Computed values

HSE06 ΔSCF on r2SCAN geometries run on 4H-SiC [P63mc, hexagonal], complex formed by a Ga substitutional on Si and a F interstitial, 4H polytype, charge 0, on the Si site with 4 C at 1.89 to 1.90 Å, atom: Ga with 1 F at 1.83 Å, 3 C at 1.91 to 1.96 Å and 1 Si at 2.64 Å, part of the defect (remark: such values missed their lab check, which had only other elements) finished: core-level Ga 2p binding-energy shift (relative to Ga on Si's site at charge -1) = 1.18 eV
LAK ΔSCF on r2SCAN geometries run on amorphous gallium-zinc oxide (1:1 Ga:Zn), Ga atom (neighbours O at 1.87, 1.88 and 1.90 Å; H at 1.54 Å; nearest metal Zn at 3.08 Å; 1.54 Å from the defect) at an O vacancy holding two H (charge 0; as two H on metals; the missing O was bonded to 2 Ga and 1 Zn; nearest metals Ga at 1.8 Å, Ga at 2.1 Å, Zn at 2.1 Å, Ga at 3.5 Å and Zn at 3.7 Å) (remark: not checked against measurements; a learned potential made the glass) finished: core-level Ga 2p binding-energy shift (relative to its element's mean in the defect-free film) = 0.11 eV
LAK ΔSCF on r2SCAN geometries run on amorphous indium-gallium oxide (1:5 In:Ga), Ga atom (with a share of the trapped electrons; neighbours O at 1.86, 1.90 and 1.96 Å; nearest metal Ga at 2.62 Å; 1.41 Å from the defect) at an O vacancy (charge 0; the missing O was bonded to 1 In and 2 Ga; nearest metals Ga at 1.3 Å, Ga at 1.4 Å, In at 2.6 Å, Ga at 3.3 Å and In at 3.7 Å) (remark: not checked against measurements; a learned potential made the glass) finished: core-level Ga 2p binding-energy shift (relative to its element's mean in the defect-free film) = -0.64 eV
LAK ΔSCF on r2SCAN geometries run on amorphous gallium-zinc oxide (2:1 Ga:Zn), Ga atom (with a share of the trapped electrons; neighbours O at 1.85, 1.89 and 1.91 Å; nearest metal Ga at 2.44 Å; 1.5 Å from the defect) at an O vacancy (charge 0; the missing O was bonded to 2 Ga and 1 Zn; nearest metals Ga at 1.2 Å, Ga at 1.5 Å, Zn at 2.7 Å, Ga at 3.5 Å and Zn at 3.6 Å) (remark: not checked against measurements; a learned potential made the glass; includes a lasting rearrangement of the glass) finished: core-level Ga 2p binding-energy shift (relative to its element's mean in the defect-free film) = -0.30 eV
r2SCAN ΔSCF run on a-In–Ga–Zn–O with cation ratio In:Ga:Zn = 3:2:1, Ga atom (with a share of the trapped electrons; neighbours O at 1.86, 1.89 and 1.92 Å; nearest metal In at 2.62 Å; 2.09 Å from the defect) at an O vacancy holding one H (charge -1; as H on metal; the missing O was bonded to 2 In, 1 Ga and 1 Zn; nearest metals Ga at 2.1 Å, In at 2.1 Å, Zn at 2.5 Å, In at 2.5 Å and In at 3.6 Å) (remark: not checked against measurements; a learned potential made the glass; metals trap two of the electrons, and in HSE06 such forms are almost never as stable as charge +1; includes a lasting rearrangement of the glass; without the cell's charged background, about 0.2 eV higher per unit of positive charge) finished: core-level Ga 2p binding-energy shift (relative to its element's mean in the defect-free film) = -0.21 eV
LAK ΔSCF on r2SCAN geometries run on amorphous indium-gallium oxide (1:2 In:Ga), Ga atom (with a share of the trapped electrons; neighbours O at 1.87, 1.88 and 1.90 Å; nearest metal In at 2.51 Å; 2.92 Å from the defect) at an O vacancy holding one H (charge -1; as H on metal; the missing O was bonded to 3 Ga; nearest metals Ga at 1.6 Å, Ga at 2.1 Å, Ga at 2.9 Å, In at 3.1 Å and In at 3.4 Å) (remark: not checked against measurements; a learned potential made the glass; metals trap two of the electrons, and in HSE06 such forms are almost never as stable as charge +1; includes a lasting rearrangement of the glass; without the cell's charged background, about 0.2 eV higher per unit of positive charge) finished: core-level Ga 2p binding-energy shift (relative to its element's mean in the defect-free film) = -0.09 eV
r2SCAN ΔSCF on HSE06 geometries run on a-HfO2/a-InGaZn4O7 stack, Ga atom (bonded to 3 O at 1.81 to 1.84 Å and 1 N at 1.91 Å; bonded to the added N; 4.9 Å into the amorphous InGaZn4O7 from the interface) at N on O's site with added H (charge 0; 6.8 Å into the amorphous InGaZn4O7 from the interface) in a stack (remark: atoms' shifts narrowly missed their lab check; one small model of the interface) finished: core-level Ga 2p binding-energy shift (relative to the same atom without the defect) = -0.11 eV
r2SCAN ΔSCF run on amorphous Ga-Zn oxide (Ga:Zn = 1:5), Ga atom (neighbours O at 1.81, 1.86, 1.91, 2.07 and 2.15 Å; nearest metal Ga at 2.79 Å; 2.67 Å from the defect) at interstitial H (charge +1; as a hydroxyl; nearest metals Zn at 2.5 Å, Zn at 2.5 Å, Ga at 2.7 Å, Zn at 2.9 Å and Zn at 3.3 Å) (remark: not checked against measurements; a learned potential made the glass; without the cell's charged background, about 0.2 eV higher per unit of positive charge) finished: core-level Ga 2p binding-energy shift (relative to its element's mean in the defect-free film) = 0.58 eV